Simulation summary

We ran SevenNet-l3i5 (machine-learned potential) on hexagonal lanthanum lutetium oxide [P63/mmc] and found that its formation enthalpy is -3.55 eV atom⁻¹.
We ran DFT-r2SCAN on Sc5Ga3 [C2/m] and found that its mean density of states in a window of roughly ±0.4 eV centred on EF is 0.802 states/eV per atom.
We ran DFT-r2SCAN on the (110) surface of NbCo2Al3 [P4/mmm] (4.0 Å film) and found that its calculated bandgap energy is 0.00 eV.
We ran DD-r²SCANH on Cu_Se (q = 0) in tetragonal Cs4KCuO2Se [P4/mmm] (36-site supercell) (remark: doubtful: the step to a band edge, which was taken from another method's bands, may not hold here) and found that its calculated largest Eg near the Fermi energy is 1.839 eV.